DFT results

We ran RPBE on zinc solute at the Σ3[1$\bar{1}$0](112) symmetrical tilt grain boundary in body-centered cubic molybdenum (A = 0.73 nm² per solute) (remark: the same calculation in r2SCAN missed its lab check) and found that its segregation energy from a substitutional site in bulk Mo (negative if bound) (most stable site) is -0.16 eV.